DFT results

chalcopyrite zinc silicon diarsenide (I$\bar{4}$2d); r2SCAN+rVV10; formation energy per atom: -0.27 eV per atom; vs measured: formation enthalpy -92.9 kJ/mol
BaTaAg (P$\bar{3}$m1); r²SCAN; formation energy per atom: -0.11 eV per atom
Mn$_{3}$Ni$_{24}$Ge$_{5}$ (Pm$\bar{3}$m); r²SCAN; crystallographic density D$_{x}$: 9.05 g/cm³; energy relative to competing phases: 26 meV/atom; atomisation energy per atom: 4.60 eV per atom; density of states at the Fermi energy: 0.60 per eV per atom
Cu$_{4}$HfO$_{4}$ (P$\bar{1}$); r²SCAN; V/N: 12.2 Å³/atom
La2SiOSe4 (P21), no spin; r2SCAN+rVV10; V/N: 24.1 Å³/atom
La$_{3}$CuSiS$_{7}$ (P6$_{3}$); rev-vdW-DF2; crystallographic density D$_{x}$: 4.57 g/cm³
CaTi$_{2}$C$_{14}$S$_{4}$ (P$\bar{1}$), j: 0.2, double counting: fixed, bands: pbesol, kelvin: 600; PBEsol+DMFT at 600 K with J = 0.2 eV and a fixed double counting, paramagnetic; energy gap from paramagnetic DMFT: 0.0 eV; effective mass enhancement from dynamical mean-field theory: 1.56; Sommerfeld constant per formula unit calculated within DMFT: 36.5 mJ/(mol K²); largest screened local moment along one axis from paramagnetic DMFT: 0.49 μ_B; largest unscreened (instantaneous) local moment along one axis within DMFT: 1.48 μ_B
Y$_{3}$VPd$_{12}$ (Im$\bar{3}$m); r²SCAN; bulk modulus B$_{0}$: 144 GPa